Simulation summary

crystal & symmetry & case & method & remark & result \\
\hline
AgCu2Ga & No. 123 & under biaxial strain of +3% in the (001) plane & DFT-r2SCAN & doubtful & energy relative to the unstrained cell 4.576 meV/atom \\
SrPbHf2O6 & No. 25 & under biaxial strain of +3% in the (001) plane & MACE-MPA-0 (machine-learned potential) & - & energy relative to the unstrained cell 23.11 meV/atom; mean in-plane stress, positive in tension 8.246 GPa \\
eta2-AlCu & - & -0.8% axial strain in the [100] direction & PET-OMAD-S (machine-learned potential) & - & energy relative to the unstrained cell 0.411 meV/atom; uniaxial stress, positive in tension -1.176 GPa \\
Ba2SnTiO6 & No. 123 & +1% strain along the [100] axis, no transverse cell relaxation & PET-OMat-S (machine-learned potential) & - & energy relative to the unstrained cell 1.082 meV/atom; uniaxial stress, positive in tension 2.445 GPa \\
S & No. 154 & +1.5% axial strain in the [1-100] direction & PBE+D3(BJ) & - & energy relative to the unstrained cell -0.036 meV/atom; uniaxial stress, positive in tension 0.130 GPa \\
ZrSn4S10 & No. 164 & under biaxial strain of -0.8% in the (0001) plane & vdW-DF & - & energy relative to the unstrained cell 1.324 meV/atom; mean in-plane stress, positive in tension -1.059 GPa \\
Sn5Si3 & Cm & +1.5% shear strain between [010] and [001] & optB88-vdW & - & energy relative to the unstrained cell 0.618 meV/atom; shear stress 0.444 GPa \\
AuCu3Sn4 & No. 12 & under biaxial strain of +1.6% in the (001) plane, other dimensions fixed & CHGNet 0.3.0 (machine-learned potential) & - & energy relative to the unstrained cell 5.402 meV/atom; mean in-plane stress, positive in tension 2.457 GPa \\
alpha-Li2O & - & under biaxial strain of +3.6% in the (001) plane, other dimensions fixed & DFT-PBEsol & - & energy relative to the unstrained cell 13.87 meV/atom; mean in-plane stress, positive in tension 7.209 GPa \\
Hf4ZrC4O & No. 160 & +1.6% axial strain in the [1-100] direction & MACE-MPA-0 (machine-learned potential) & - & energy relative to the unstrained cell 4.091 meV/atom; uniaxial stress, positive in tension 6.445 GPa \\
Hf4ZrS10 & - & sheet, +2% uniaxial strain in its plane, at right angles to a shortest lattice vector & PET-MAD-S 1.6 (machine-learned potential) & - & energy relative to the unstrained cell 3.428 meV/atom; uniaxial stress, positive in tension 1.404 N/m \\
CoNi3B2 & No. 42 & -1.5% axial strain in the [001] direction & PET-OMat-S (machine-learned potential) & - & energy relative to the unstrained cell 2.189 meV/atom; uniaxial stress, positive in tension -5.370 GPa \\
LuAu3Al7 & No. 167 & +0.5% axial strain in the [11-20] direction & PET-OMat-S (machine-learned potential) & - & energy relative to the unstrained cell 0.185 meV/atom; uniaxial stress, positive in tension 0.669 GPa \\
marcasite-type RuSb2 & - & under biaxial strain of +2.4% in the (001) plane, other dimensions fixed & PET-MAD-S 1.6+D3(BJ) (machine-learned potential) & - & energy relative to the unstrained cell 25.70 meV/atom; mean in-plane stress, positive in tension 7.601 GPa \\
Ga2AlP3 & No. 119 & under biaxial strain of +1.5% in the (001) plane & DFT-PBE & - & energy relative to the unstrained cell 3.698 meV/atom; mean in-plane stress, positive in tension 1.869 GPa \\
Mg2SiO4 & P-3m1 & -1.5% biaxial strain in the (10-10) plane & rigid-ion Morse (force field) & - & energy relative to the unstrained cell 3.553 meV/atom; mean in-plane stress, positive in tension -3.543 GPa \\
RuSbAs & No. 31 & under biaxial strain of +1% in the (010) plane & DFT-PBE & - & energy relative to the unstrained cell 3.323 meV/atom; mean in-plane stress, positive in tension 2.788 GPa \\
MnBiSbTe4 & - & sheet, +3.6% biaxial strain in its plane & PET-OMat-S (machine-learned potential) & - & energy relative to the unstrained cell 17.39 meV/atom; mean in-plane stress, positive in tension 3.192 N/m \\
glaserite-type K3NaCr2O8 & - & +3% axial strain in the [0001] direction & SevenNet-0 (machine-learned potential) & - & energy relative to the unstrained cell 2.000 meV/atom; uniaxial stress, positive in tension 1.237 GPa \\
HfOsSi & No. 189 & +1.2% axial strain in the [11-20] direction & DFT-PBEsol & - & energy relative to the unstrained cell 2.172 meV/atom; uniaxial stress, positive in tension 3.770 GPa \\
ZrTiSi2 & No. 11 & under biaxial strain of +1.6% in the (001) plane & MACE-MPA-0 (machine-learned potential) & - & energy relative to the unstrained cell 6.728 meV/atom; mean in-plane stress, positive in tension 4.049 GPa \\
G-phase Zr6Co7Al16 & - & +0.5% axial strain in the [001] direction & EAM (force field) & - & energy relative to the unstrained cell 0.039 meV/atom; uniaxial stress, positive in tension 0.172 GPa \\
PbO & - & free-standing 2D crystal, under an in-plane biaxial strain of +2% & SevenNet-0 (machine-learned potential) & - & energy relative to the unstrained cell 5.330 meV/atom; mean in-plane stress, positive in tension 0.986 N/m \\
HfZrTi2Nb2N6 & No. 156 & under biaxial strain of -1.2% in the (0001) plane & MACE-MPA-0 (machine-learned potential) & - & energy relative to the unstrained cell 3.640 meV/atom; mean in-plane stress, positive in tension -4.531 GPa \\